compound & space group & theory & result \\
\hline
KCo$_2$F$_6$ & C2/m & r2SCAN+U & formation energy -2.43 eV per atom \\
SrMg$_6$Zn$_6$ & Immm & r2SCAN & nearest neighbours (Zn–Zn) 2.69 Å; nearest neighbours (Mg–Zn) 2.80 Å; nearest neighbours (Mg–Mg) 2.85 Å; nearest neighbours (Sr–Mg) 3.31 Å \\
TaNiB & P2$_1$/m & r2SCAN & absorption of a small sphere in water (400 to 700 nm) 10 μm²/μm³; absorption of a small sphere in water (700 to 1350 nm) 3.4 μm²/μm³ \\
CaAsO$_2$I & P2$_1$/m & r2SCAN & electron density of states mass 3.3 m_e; effective density of conduction states at 300 K 1.5e+20 per cm³; distance to the next conduction band 0.74 eV; hole mass 1.7 m_e; hole density of states mass 4.0 m_e; effective density of valence states at 300 K 2e+20 per cm³ \\